Computed values

formula & space group & system & method & remark & result \\
\hline
Sc3Os2Tl & P-3m1 & - & r2SCAN & with most of the surface rearranged & average surface energy γ$_{avg}$ of the Wulff particle 1.53 J m⁻²; fractional area of the dominant set of symmetry-equivalent faces on the Wulff polyhedron 31 %; Wulff shape flatness 1.034; elongation of the Wulff polyhedron 1; ECS sphericity 0.96; formation energy of a 5 nm nanoparticle -0.146 eV per atom \\
Ga$_{4}$La$_{3}$Ge$_{4}$ & Immm & (105) face & r2SCAN+rVV10 & - & specific surface energy 0.73 J m⁻² \\